Calculated properties

formula, space group, system, method, remark, result
BaTiS2H2, Pmm2, -, GLLB-SC, -, mean electron mass 0.62 electron masses
double perovskite Cs2InBiBr6, Fm-3m, -, hybrid DFT (HSE06), -, calculated smallest direct gap 0.726 eV
MnNi2Ge2, Cmcm, "[010], [100] shear strain component = +5.4%", DFT (PBE), -, net moment 0.74 μB per atom
GaB3P4, P-43m, -, GFN1-xTB (tight binding), without LO-TO splitting, top optical phonon 649 cm⁻¹
NbMoS2Se2, P-6m2, biaxially strained by -1.5% in the (0001) plane, MS2, -, density of states within about 0.2 eV of the Fermi level 0.495 states/eV per atom
Hf2VCN2, P3m1, cell parameters taken from Ti2VCN2, r²SCAN+rVV10, -, density of states within about 0.2 eV of the Fermi level 0.327 states/eV per atom
HfNiSn, F-43m, cell parameters taken from HfPdSn, DFT (LDA), -, net moment 0.00 μB per atom
CuAuO2, R-3m, under an applied pressure of 6 GPa, DFT (PBEsol), "doubtful: the run may have ended in a false, metastable or unconverged electronic or spin state", density of states within about 0.2 eV of the Fermi level 0.845 states/eV per atom; mean Fermi velocity 2.862 10⁵ m/s; largest spin moment on one atom 0.000 μB